Calculated properties

Within r2SCAN+rVV10, Cr_V in trigonal VMoSe2Te2 (P3m1) (substitution level 1/4) is found to have a density of states within about 0.4 eV of the Fermi level of 0.225 states/eV per atom, a spin polarisation near the Fermi level of 50.54 %, a net spin moment of the cell of 5.001 μB and a largest spin moment on one atom of 2.609 μB.
V_S^× (site 4 of 7) in triclinic W3TaS7Te (P1) (24-atom host supercell) was studied in DFT-LDA, where its density of states within about 0.4 eV of the Fermi level equals 0.200 states/eV per atom.
Rb_Ba in cubic Ba-Sr-Pd compound BaSr3Pd (Pm-3m) (substitution level 1/8) was studied in optB88-vdW, where its density of states within about 0.4 eV of the Fermi level equals 0.826 states/eV per atom.
Nb_Ta in tetragonal Mg-Ta-Ni compound MgTaNi2 (P4/mmm) (substitution level 1/8) was studied in MS-B86bl, where its density of states within about 0.4 eV of the Fermi level equals 0.672 states/eV per atom.
Within r²SCAN, 3C-silver is found to have a density of states within about 0.4 eV of the Fermi level of 0.257 states/eV per atom.
Sr2Ca6Ir (Fm-3m) was studied in r2SCAN+SOC, where its density of states within about 0.4 eV of the Fermi level equals 0.877 states/eV per atom.
hexagonal Gd-Ni-Ga compound GdNiGa (P-62m) was studied in GGA-PBEsol, where its density of states within about 0.4 eV of the Fermi level equals 0.712 states/eV per atom, its spin polarisation near the Fermi level equals -1.22 % and its largest spin moment on one atom equals 6.808 μB.
trigonal Au-Cu-Sn compound AuCu3Sn4 (P-3m1) was studied in HISS, where its density of states within about 0.4 eV of the Fermi level equals 0.270 states/eV per atom.
Within DFT-LDA, a neutral O interstitial in Heusler ZrAu2In (Fm-3m) (32-atom cell) is found to have a density of states within about 0.4 eV of the Fermi level of 0.406 states/eV per atom.
Within HSE, v_Nb^× in trigonal Ba3Nb2TiO9 (barium niobium titanium oxide) (P-3m1) (30-atom host supercell) is found to have a density of states within about 0.4 eV of the Fermi level of 0.364 states/eV per atom.
A neutral Nb vacancy (site 2 of 3) in Ta5Nb3C2N2 (P3m1) (48-atom cell) was studied in r2SCAN+SOC, where its density of states within about 0.4 eV of the Fermi level equals 0.381 states/eV per atom.
Within GGA-PBEsol, tetragonal BaNi2Sn2O7 (barium nickel tin oxide) (I4/mmm) (remark: not the ground state) is found to have a density of states within about 0.4 eV of the Fermi level of 0.170 states/eV per atom, a spin polarisation near the Fermi level of -10.62 % and a largest spin moment on one atom of 1.509 μB.
Within OFR2, Pt_Rh in cubic Mg-Sc-Rh-Zn compound MgScRhZn (F-43m) (substitution level 1/8) is found to have a density of states within about 0.4 eV of the Fermi level of 0.586 states/eV per atom.
hexagonal Ti-Rh-In compound Ti3Rh2In3 (P-62m) was studied in HSE12s, where its density of states within about 0.4 eV of the Fermi level equals 0.361 states/eV per atom.
Within r2SCAN+SOC, tetragonal PtLaBN (P4/nmm) is found to have a density of states within about 0.4 eV of the Fermi level of 0.281 states/eV per atom.
orthorhombic V12Al3Ge (vanadium aluminum germanide) (Pmmm) was studied in WC, where its density of states within about 0.4 eV of the Fermi level equals 1.361 states/eV per atom.
AgAl6 (I4/mmm) was studied in optB88-vdW, where its density of states within about 0.4 eV of the Fermi level equals 0.328 states/eV per atom.
Al_Zn in trigonal Ba-Mg-Zn-Ga compound BaMgZn2Ga2 (P-3m1) (substitution level 1/18) was studied in DFT-LDA, where its density of states within about 0.4 eV of the Fermi level equals 0.452 states/eV per atom.
Al_Zn (next to 4 Au and 4 Rh) in orthorhombic Rh-Au-Zn compound Rh3AuZn4 (Pmmm) (substitution level 1/16) was studied in HSE, where its density of states within about 0.4 eV of the Fermi level equals 0.216 states/eV per atom.
V_La^× in rhombohedral La-Pd-Ag compound La3Pd2Ag (R-3c) (24-atom host supercell) was studied in r2SCAN+D3(BJ)-ATM, where its density of states within about 0.4 eV of the Fermi level equals 0.835 states/eV per atom.
Within AM05, yttrium-site manganese (17-fold site) in YSi3 (I4/mmm) (1 of 8 replaced) is found to have a density of states within about 0.4 eV of the Fermi level of 0.397 states/eV per atom, a spin polarisation near the Fermi level of -5.83 %, a net spin moment of the cell of 3.743 μB and a largest spin moment on one atom of 3.519 μB.
Within r²SCAN, tetragonal Mg2Pt5P2 (magnesium platinum phosphide) (P4/mmm) is found to have a density of states within about 0.4 eV of the Fermi level of 0.245 states/eV per atom, a shear modulus (Hill average) of 54.73 GPa, a Young's modulus (Hill average) of 148.9 GPa, an elastic constant C11 of 248.4 GPa, an elastic constant C12 of 107.8 GPa and an elastic constant C13 of 157.4 GPa.
Ge_i^× in skutterudite Pt4LaGe12 (34-atom host supercell) was studied in GGA-PBEsol, where its density of states within about 0.4 eV of the Fermi level equals 0.358 states/eV per atom.
tetragonal TaIr2RuSi2 (tantalum iridium ruthenium silicide) (I4mm) was studied in r2SCAN+D3(BJ) (remark: doubtful: the average over energy may be far from the value at the Fermi level itself, and can even change the other way), where its density of states within about 0.4 eV of the Fermi level equals 0.245 states/eV per atom.